Formula  Space group  System  Theory  Remark  Result
amorphous MoO3 surface (4.1 OH nm⁻²) representing the native oxide on Mo relative to the amorphous HfO2 surface (6.7 OH nm⁻²)  -  initial uptake of MoO2Cl2 after the inhibitor butanethiol (100 Pa; a layer with a one-molecule gap in each cell wherever it stays), precursor pressure of 10 Pa  transition-state theory on r²SCAN+rVV10 (no better than guessing on published processes)  this method missed its lab check on sticking probabilities; first steps on ideal surfaces, not a film's selectivity; one patch of a glass that a learned potential made; the limits are for a further step that takes 1 s or no time; this approach missed its lab check on selectivity; uptake on oxidised Mo is rough  lower limit of log10 of the uptake rate on oxidised Mo over that on HfO2 (250 °C) -5.6; upper limit of log10 of the uptake rate on oxidised Mo over that on HfO2 (250 °C) -1.0
gas-phase dissociative ionization e⁻ + ZnEtBr → ZnBr + C2H5⁺ + 2 e⁻  -  -  CCSD(T)//ωB97X-D3(BJ)  not checked against measurements  thermochemical threshold energy at 0 K 11.12 eV
gaseous AlBr3(PMe3)⁻  -  doublet, anion of: tribromo(trimethylphosphine)aluminium  ωB97X-D3(BJ)  -  Hirshfeld charge on the Al atom 0.07 e; Hirshfeld charge on each Br atom -0.37 e; Hirshfeld charge on the trimethylphosphine ligand 0.05 e; Hirshfeld spin population on the Al atom 0.61; Hirshfeld spin population on each Br atom 0.12; Hirshfeld spin population on the trimethylphosphine ligand 0.01
elementary step CH3O* + * → CH3* + O* on Mo3Si(110) with Si termination  -  -  optB88-vdW//rev-vdW-DF2  not checked against measurements  reaction energy (each species adsorbed separately) -0.72 eV
Al2O3/SiO2 stack on a (001)-oriented silicon substrate, with SiO2 next to the silicon  -  interface 4, the lower (001) face of Si against SiO2  r2SCAN  one small model of the interface; the same calculation in HSE06 missed its lab check  valence band offset (VBM of Si less that of amorphous SiO2) 3.06 eV; conduction band offset (CBM of amorphous SiO2 less that of Si) 2.55 eV
bare α-Al2O3(0001)  -  O atom (in C2F3O2; bonded to C; accepting an H bond from O) of reacted CF3COOH (split into C2F3O2 (on Al) and H (on O)), coverage 0.73 per nm²  PBEsol ΔSCF on r²SCAN+rVV10 geometries  its lab check passed, but had no case like this; other products may be lower; less sure, as electrons probably drifted into a level that the hole pulls down  core-level O 1s binding energy (from the vacuum level of the adsorbate-free surface, calibrated to one measured line) 537.41 eV; core-level O 1s binding-energy shift (relative to the substrate's own line) 1.94 eV
low quartz (SiO2)  -  silicon-site boron neighboring silicon-site magnesium, charge 0, C1 symmetry, local vibrational mode: the 4th highest of 4, in a phonon gap  r2SCAN  may lie within the host's longitudinal optical band  share of the mode's kinetic energy (on a nearby Si, the highest in share of 3 such) 0.28; share of the mode's kinetic energy (on an O 1.36 Å from the defect's B, the higher in share of 2 such) 0.22; share of the mode's kinetic energy (on the defect's B) 0.15; share of the mode's kinetic energy (on a nearby Si, the 2nd highest in share of 3 such) 0.10; share of the mode's kinetic energy (on an O 1.36 Å from the defect's B, the lower in share of 2 such) 0.08; share of the mode's kinetic energy (on a nearby Si, the 3rd highest in share of 3 such) 0.04
Cu  Fm-3m  Co migration by the vacancy mechanism, path: the lowest for long-range travel, on Cu's site, paired with a vacancy of Cu  r2SCAN  -  migration barrier 0.80 eV